formula, case, method, remark, "Arrhenius activation energy at 250 °C, relative to the adsorbed state [eV]", log10 of the pre-exponential factor for the reaction from the adsorbed state in s⁻¹ at 250 °C, log10[k(250 °C)/s⁻¹] for the adsorbed precursor state reacting, log10 of the backward rate constant (s⁻¹) at 250 °C, log10 of the reactive sticking coefficient at 250 °C
amorphous SiO2 with 4.1 OH/nm², "reaction [C4H12NSi]* + Ru(dmbd)(CO)3 → [C4H12NSi]Ru(dmbd)(CO)2* + CO (Ru(dmbd)(CO)3 = tricarbonyl(2,3-dimethylbutadiene)ruthenium) at a full inhibitor layer of bis(dimethylamino)dimethylsilane (bound by SiMe2(NMe2)2 + H* → SiC4H12N* + C2H7N; 2.1 per nm²), surface cell area 1.45 nm², p = 10 Pa", transition-state theory on r²SCAN+rVV10, not checked against measurements; an unconfirmed saddle; one patch of a glass that a learned potential made; the slab has a lower form; with estimated vibrations, 1.83, 11.1, -6.6, 7.6, -19.0